According to DFT (LDA), GaIn₂ScO₆ in R3 has a calculated band gap of 2.42 eV.

According to DFT-PBEsol, ordered Si₂.₅Ge₀.₅C₂ in R3m has a volume of 12.0 Å³ per atom.

According to PET-OMAD-S (machine-learned potential), ordered InP₀.₅As₀.₅ in P-4m2 (+3% uniaxial strain parallel to [001]) has a lowest optical phonon at the zone centre (negative if imaginary) of 61.01 cm⁻¹.

At the DFT-PBE level, NbTaN in P3m1 shows a bulk modulus of 252 GPa.